Crystal, Case, Method, Remark, Result
dried a-SiO2 substrate with strained Si exposed at the surface and free OH at 1.4 groups/nm², "reaction Mo(CO)6 → Mo(CO)5* + CO, 1.45 nm² periodic slab model", ωB97M-V//r2SCAN+rVV10, r2SCAN+rVV10 missed its lab check on barriers; one patch of a glass that a learned potential made; the slab has a lower form, activation barrier relative to the adsorbed state 1.28 eV; ΔE‡ relative to the separated reactants 0.58 eV
Si(001) 2×1 surface without co-adsorbates, "reaction PHC(CH3)3* → PC(CH3)3* + H* (decomposition of an adsorbed fragment; the group's H moves to a surface Si atom that is three or more bonds from its site, and its P atom bonds to a surface Si atom that is two bonds from its site) at the two atoms of one dimer (Si-PHC(CH3)3 and Si-H), 2.36 nm² simulation cell", RPBE//r2SCAN+rVV10, r2SCAN+rVV10 missed its lab check on barriers, E_act 0.73 eV; energy barrier of the reverse step 1.02 eV